{"compound": "Ni2CoFe", "space_group": "I4/mmm, no. 139", "system": "(001) in-plane biaxial strain of -2.4%", "method": "PBEsol+SOC", "net magnetic moment [μB/atom]": 1.37}
{"compound": "MnLaSi", "space_group": "P4/nmm, no. 129", "method": "r2SCAN", "net magnetic moment [μB/atom]": 0.98, "measured": "saturation moment per atom 0.08 μB (PbFCl type)"}
{"compound": "NiPt4Co5", "space_group": "Pmmm, no. 47", "method": "r2SCAN+rVV10", "net magnetic moment [μB/atom]": 1.24}
{"compound": "Pt5PdFe3Mn", "space_group": "Pmm2, no. 25", "method": "PBEsol", "remark": "not the ground state", "net magnetic moment [μB/atom]": 1.45}
{"compound": "NiSr3N2O", "space_group": "P4/mmm, no. 123", "system": "(001) biaxial strain, ε_∥ = +1.5%, ε_⊥ = 0", "method": "PBEsol", "net magnetic moment [μB/atom]": 0.00}
{"compound": "W2Co2Ni3", "space_group": "Cmmm", "method": "HSE06", "net magnetic moment [μB/atom]": 0.83}
{"compound": "Fe3Ni", "space_group": "P2/m", "system": "+1% uniaxial strain along [100]", "method": "MS1", "net magnetic moment [μB/atom]": 2.17}
{"compound": "paramontroseite vanadium dioxide", "space_group": "Pnma, no. 62", "system": "+2% strain along [001], no Poisson relaxation", "method": "r2SCAN", "net magnetic moment [μB/atom]": 0.33}